{"formula": "post-perovskite MgGeO3", "sg": "Cmcm", "case": "Mg on Ge's site", "xc": "r²SCAN with HSE06 band edges", "remark": "further charges may be stable", "number of unpaired electrons per defect of charge -1": 1, "number of unpaired electrons per defect of charge -2": 0.00}
{"formula": "alpha-zinc metaphosphate", "case": "Li on the Zn site (Li_Zn)", "xc": "r²SCAN with HSE06 band edges", "remark": "further charges may be stable", "number of unpaired electrons per defect of charge 0": 1, "number of unpaired electrons per defect of charge -1": 0.00}
{"formula": "AgCuCdGeSe4", "sg": "I-4", "case": "electron self-trapping", "xc": "r²SCAN+rVV10", "remark": "no self-trapped carrier was found", "E_ST [eV]": 0.00}
{"formula": "TiRhAs", "sg": "Pnma", "case": "Rh_Ti + Ti_Rh antisite pair, charge: 0", "xc": "r2SCAN", "energy required to interchange two atoms on nearby lattice sites [eV]": 2.27}
{"formula": "baddeleyite-type hafnium dioxide", "case": "Mg-Al pair (Mg_Hf–Al_Hf)", "xc": "HSE06", "remark": "the host may rearrange around Al_Hf–Mg_Hf(-1)", "net spin magnetic moment m_s at defect charge -1 [Bohr magnetons]": 0}
{"formula": "NiSe2I", "sg": "C2/m", "xc": "r²SCAN+rVV10", "density of states at the Fermi energy including spin-orbit interaction [per eV per atom]": 0.47}
{"formula": "Sr2ZnS3", "sg": "Pnma", "case": "Sr on Zn's site", "xc": "DD-RSH-CAM", "charge-state transition level (+2/+1) referenced to the VBM [eV]": 0.28, "charge-state transition level (+2/+1) under the CBM [eV]": 3.79, "charge-state transition level (+1/0) referenced to the VBM [eV]": 0.45, "charge-state transition level (+1/0) under the CBM [eV]": 3.62}
{"formula": "(001)-oriented CuGaGeTe4 surface", "sg": "I-4", "case": "terminated by 2 Te over CuGe, from the bulk band edges", "xc": "r²SCAN+rVV10", "ionization energy [eV]": 5.06}
{"formula": "GdSeAt", "sg": "Pmmn", "xc": "r²SCAN+rVV10", "single-layer electron affinity [eV]": 3.95, "vertical distance between the top and bottom atoms of a layer [Å]": 6.93, "bulk interlayer spacing [Å]": 9.20, "min. interlayer contact length [Å]": 4.26}
{"formula": "Rb2Li2SiO4", "sg": "P-1", "case": "Si-on-Li antisite (Si_Li), 2i site, fractional coordinates 0.43, 0.19, 0.44, growth regime where this defect forms most readily", "xc": "r²SCAN with HSE06 band edges", "remark": "further charges may be stable", "energy of formation for net charge +3 with the electron chemical potential at the VBM [eV]": -5.78, "energy of formation for net charge +2 with the electron chemical potential at the VBM [eV]": -3.13, "energy of formation for net charge +1 with the electron chemical potential at the VBM [eV]": -0.82}
{"formula": "monoclinic barium orthotitanate", "case": "Ti interstitial (Ti_i), optimal growth conditions for forming the defect", "xc": "r²SCAN with HSE06 band edges", "energy of formation for net charge -2 with the electron chemical potential at the VBM [eV]": 13.83, "energy of formation for net charge -3 with the electron chemical potential at the VBM [eV]": 19.49, "energy of formation for net charge -4 with the electron chemical potential at the VBM [eV]": 25.36}
{"formula": "(001)-oriented tin monotelluride surface", "sg": "Pnma", "case": "terminated by Sn over Te", "xc": "r²SCAN+rVV10", "specific surface energy [J m-2]": 0.34}